| crystal | symmetry | case | theory | wavenumber below which modes carry 50% of the heat in a polycrystal with 100 nm grains [cm^-1] | wavenumber below which modes carry 90% of the heat in a polycrystal with 100 nm grains [cm^-1] |
|---|---|---|---|---|---|
| ordered HfSe1.5S0.5 | Pmn21 | for T = 300 K | r2SCAN+rVV10 | 54 | 107 |